1. CuPd<sub>2</sub>Rh [R3m, rhombohedral]: r2SCAN resistivity–mean free path product along the worst axis 9.73 ×10⁻¹⁶ Ω m², transport spin polarization 5 %